First-principles data

At the DFT-r2SCAN level, In4P3Sb in I-42m shows a formation energy of -0.3 eV/atom.

At the PET-OMat-S (machine-learned potential) level, Ba2TiS2Se2 in I4/mmm, No. 139 (remark: without LO-TO splitting) shows a highest zone-center phonon of 269 cm-1.

At the DFT-HSE06 level, LiCuSc2Se4 in I-42m, No. 121 shows a theoretical band gap of 2.6 eV.

According to DFT-HSE06, Rb2FeRuO6 in R3m, No. 160 has a volume of 15 Å³/atom.